Simulation summary

Formula	Symmetry	Method	Band centre from the valence band top (filled shells, Se 4p) [eV]
KIn5Se8	C2/m	r2SCAN+rVV10	-2.07